First-principles data

MgSnN2 in #156
functional: PBE
lowest zone-center optical phonon frequency (negative if imaginary): 132.1 1/cm

Zr3Ge3N8 in R3
functional: PBE
lowest zone-center optical phonon frequency (negative if imaginary): 55.14 1/cm

Li3Au in Fm-3m
functional: PBEsol
lowest zone-center optical phonon frequency (negative if imaginary): 175.1 1/cm

ordered CrP0.5As0.5 in #187
functional: PET-OMat-S (machine-learned potential)
lowest zone-center optical phonon frequency (negative if imaginary): 190.5 1/cm

Sn2ScTaO6 in P4/mmm
functional: PBEsol
lowest zone-center optical phonon frequency (negative if imaginary): -196.8 1/cm

ordered GaP0.6As0.4 in #160, in the Al5P3As2 lattice
functional: PET-OMat-S (machine-learned potential)
lowest zone-center optical phonon frequency (negative if imaginary): 46.44 1/cm

MoNi in #123, (001) in-plane biaxial strain of -0.8%
functional: PBEsol
lowest zone-center optical phonon frequency (negative if imaginary): 184.9 1/cm

Mn4GeS8 in F-43m
functional: PET-OMat-S (machine-learned potential)
lowest zone-center optical phonon frequency (negative if imaginary): 137.4 1/cm

ordered In0.5Ga0.5Se0.5Te0.5 in #160, (0001) plane strained biaxially by +2.4%, remaining dimensions unchanged
functional: PET-OMat-S+D3(BJ) (machine-learned potential)
lowest zone-center optical phonon frequency (negative if imaginary): 39.52 1/cm

Zr2TiPdSi4 in #6
functional: PET-MAD-S 1.6 (machine-learned potential)
lowest zone-center optical phonon frequency (negative if imaginary): 78.32 1/cm

ordered Si0.5Ge0.5 in #166, uniaxial ε_[11-20] = +3%, ε_⊥ = 0
functional: PBE
lowest zone-center optical phonon frequency (negative if imaginary): 83.84 1/cm

Si3H in #164, (0001) plane strained biaxially by +2%, remaining dimensions unchanged
functional: LDA
lowest zone-center optical phonon frequency (negative if imaginary): 77.41 1/cm